Simulation summary

When O4TiV in Cmmm, #65 is calculated with GGA-PBEsol, the DOS near EF (about ±0.2 eV) is 0.464 states/eV per atom, the spin polarization ratio near the Fermi energy is 97.33 % and the maximum site-projected spin moment is 0.917 μ_B.

When AlZn in R-3m, #166 (+2% (0001) biaxial strain) is calculated with PBE+D3, the DOS near EF (about ±0.2 eV) is 0.301 states/eV per atom, the average vF is 14.47 10⁵ m/s and the average in-plane stress (tensile positive) is 2.153 GPa.

We ran vdW-DF-cx on NbS4V in P-6m2, #187 (-2.4% (0001) biaxial strain) and found that its DOS near EF (about ±0.2 eV) is 0.621 states/eV per atom, its spin polarization ratio near the Fermi energy is -14.50 % and its maximum site-projected spin moment is 0.927 μ_B.

When SrZn2Ge2 in I4/mmm is calculated with r²SCAN+rVV10, the DOS near EF (about ±0.2 eV) is 0.179 states/eV per atom.

We ran GGA-PBEsol on Pd2NiCd in Pmm2 (on the lattice of Pd2NiZn) and found that its DOS near EF (about ±0.2 eV) is 0.904 states/eV per atom, its average vF is 2.788 10⁵ m/s, its spin polarization ratio near the Fermi energy is -36.10 % and its maximum site-projected spin moment is 0.298 μ_B.

We ran LDA+SOC on GaSbTl6 in P-6m2, #187 and found that its DOS near EF (about ±0.2 eV) is 0.485 states/eV per atom.

We ran r²SCAN on Ag3AuIn2 in P-6m2, #187 and found that its DOS near EF (about ±0.2 eV) is 0.218 states/eV per atom.

We ran GGA-PBEsol on Hf2P in P-62m, #189 and found that its DOS near EF (about ±0.2 eV) is 0.654 states/eV per atom.

When Al2Zn in I4/mcm, #140 is calculated with GGA-PBE, the DOS near EF (about ±0.2 eV) is 0.360 states/eV per atom.

We ran r²SCAN on CoCuPSb in P3m1, #156 (+1% (11-20) biaxial strain) and found that its DOS near EF (about ±0.2 eV) is 0.488 states/eV per atom, its average vF is 5.346 10⁵ m/s, its total energy per atom referenced to zero strain is 1.526 meV atom⁻¹ and its average in-plane stress (tensile positive) is 1.546 GPa.

When Fe2C in Pnnm is calculated with DFT-LDA, the DOS near EF (about ±0.2 eV) is 0.795 states/eV per atom, the spin polarization ratio near the Fermi energy is -54.13 % and the maximum site-projected spin moment is 1.703 μ_B.

When PbSb in P-6m2, #187 is calculated with GGA-PBEsol, the DOS near EF (about ±0.2 eV) is 0.550 states/eV per atom.

When PtPdAu2 in P2/m (+1.5% uniaxial strain along [001], other dimensions held) is calculated with GGA-PBE, the DOS near EF (about ±0.2 eV) is 0.662 states/eV per atom, the average vF is 4.821 10⁵ m/s, the total energy per atom referenced to zero strain is 2.836 meV atom⁻¹ and the uniaxial tensile stress (negative in compression) is 3.405 GPa.

We ran GGA-PBE on MoNbS4 in P-6m2, #187 (biaxially strained by +4.5% in the (0001) plane, cell otherwise fixed) and found that its DOS near EF (about ±0.2 eV) is 0.484 states/eV per atom.

When PtSi4Ti3 in Amm2, #38 (cell parameters taken from PtNi3Si4) is calculated with r²SCAN, the DOS near EF (about ±0.2 eV) is 0.577 states/eV per atom.

When η-AuSn4 in Ccce, #68 (cell parameters taken from CuSn4) is calculated with GGA-PBEsol, the DOS near EF (about ±0.2 eV) is 0.406 states/eV per atom.

We ran AM05 on BaO3Pa in Pm-3m, #221 and found that its DOS near EF (about ±0.2 eV) is 0.769 states/eV per atom, its spin polarization ratio near the Fermi energy is 86.75 % and its maximum site-projected spin moment is 0.783 μ_B.

We ran r²SCAN on B2IrMnP2 in P1, #1 (remark: doubtful) and found that its DOS near EF (about ±0.2 eV) is 0.155 states/eV per atom.

We ran r²SCAN on AgF3Rb in I4/mcm, #140 (cell parameters taken from CsAgF3) and found that its DOS near EF (about ±0.2 eV) is 0.227 states/eV per atom.

We ran rev-vdW-DF2 on B2CHgSi in Pmn21, #31 and found that its DOS near EF (about ±0.2 eV) is 0.130 states/eV per atom.

When GaGeLa in I41md, #109 is calculated with r²SCAN, the DOS near EF (about ±0.2 eV) is 0.319 states/eV per atom.

We ran GGA-PBE on IrPtSi2 in Pmn21, #31 (-1% (001) biaxial strain) and found that its DOS near EF (about ±0.2 eV) is 0.142 states/eV per atom, its total energy per atom referenced to zero strain is 3.359 meV atom⁻¹ and its average in-plane stress (tensile positive) is -3.645 GPa.

We ran SCAN on AuF6K2W in Fm-3m, #225 (remark: doubtful: a missing or small moment may come from starting with too little spin, or none) and found that its DOS near EF (about ±0.2 eV) is 1.113 states/eV per atom.

We ran r²SCAN on LiZrNbAg in Pmm2 (on the lattice of LiZrNbCu) and found that its DOS near EF (about ±0.2 eV) is 0.755 states/eV per atom.